Simulation summary

zinc blende GeSi [F-43m], Mn_Ge defect, ordered model, neutral, 3 unpaired electrons by HSE (remark: rough, as its electronic state depends on the k-points) → shortest Mn–Si interatomic distance 2.45 angstrom, Mn–Si stretching force constant for the nearest Si atom 7.1 eV/Å², 2nd to 4th shortest Mn–Si interatomic distance 2.46 angstrom, Mn–Si stretching force constant for the 2nd to 4th nearest Si atoms 5.3 eV/Å²